At the r2SCAN+rVV10 level, cubic PbSe2(100) (space group No. 205) (Se-terminated, with Pb beneath) shows a mean in-plane tensile surface stress of 0.6 N/m.
At the DFT (r2SCAN) level, cubic In2Au(100) (space group No. 225) (terminated by half a plane of Au, with 2 In beneath) shows a mean in-plane tensile surface stress of -0.3 N/m.
At the DFT (r2SCAN) level, the (21-30) surface of TmCuSn (space group P63/mmc) (ending in Cu (out of CuSn) over Sn (out of CuSn) and 2 Tm) shows a mean in-plane tensile surface stress of 0.5 N/m.
According to r2SCAN+rVV10, the (100) surface of SrCaZnAs2 (space group Cmc21) (ending in SrCaZnAs2 over SrCaZnAs2) has a mean in-plane tensile surface stress of 0.1 N/m.
According to r2SCAN+rVV10, the (10-11) surface of BiSb2Te4 (space group R-3m) (ending in Te over Sb, Te and Bi) has a mean in-plane tensile surface stress of 0.7 N/m.
According to DFT (r2SCAN), the (100) surface of MnPd5S (space group P4/mmm) (ending in half a plane of MnPd2 over Pd3S) has a mean in-plane tensile surface stress of 1.3 N/m.
According to DFT (r2SCAN), cubic Mg2Sr6N(111) (space group No. 225) (Mg-terminated, with 3 Sr beneath) has a mean in-plane tensile surface stress of 0.0 N/m.
According to DFT (r2SCAN), the (001) surface of LiReO4 (space group P-1) (ending in 3 O over Li) has a mean in-plane tensile surface stress of 0.1 N/m.
According to DFT (r2SCAN), tetragonal TiMgSc2(101) (space group No. 123) (terminated by half a plane of Ti, with Sc beneath) has a mean in-plane tensile surface stress of 0.8 N/m.
According to DFT (r2SCAN), the (201) surface of V2Se (space group C2/m) (ending in Se over V and V) has a mean in-plane tensile surface stress of -0.2 N/m.
According to r2SCAN+rVV10, triclinic C12H24MgO2(111) (space group No. 2) (terminated by H (out of H6C3), with H, H2C (out of H8C5), H6C4 (out of H8C5), H, H5C3 (out of H6C3) and HO beneath) has a mean in-plane tensile surface stress of 0.0 N/m.
At the DFT (r2SCAN) level, B20 FeGe(100) (space group No. 198) (Ge-terminated, with Fe beneath) shows a mean in-plane tensile surface stress of 3.0 N/m.
At the DFT (r2SCAN) level, the (10-10) surface of NiNb3Se6 (space group P6322) (ending in half a plane of Nb2Se4 over NiNb2Se4) shows a mean in-plane tensile surface stress of 0.6 N/m.
According to DFT (r2SCAN), the (40-1) surface of FeCr2S4 (space group C2/m) (ending in half a plane of Fe over S) has a mean in-plane tensile surface stress of 0.6 N/m.
According to DFT (r2SCAN), tetragonal Ga3Fe(111) (space group No. 136) (terminated by half a plane of Ga, with Ga beneath) has a mean in-plane tensile surface stress of 2.0 N/m.
At the DFT (r2SCAN) level, rhombohedral Cu3O2(01-12) (space group No. 166) (terminated by half a plane of Cu, with O beneath) shows a mean in-plane tensile surface stress of 0.1 N/m.